DFT (PBEsol) predicts that the band of the O-H stretch of weakly hydrogen-bonded OH bonded to Si (the lower in wavenumber of 2 such; one mode per cell) at the reacting site before the step O-H* + Hf(NEt2)4 → O-Hf(NEt2)3* + HNEt2 on hydroxylated (101) face of α-cristobalite SiO2 with 4.9 OH nm⁻² present as single silanols (supercell cross-section 1.6 nm²) (remark: not checked against measurements) has an integrated IR absorption intensity per cell, polarised along the surface normal of 15 km/mol.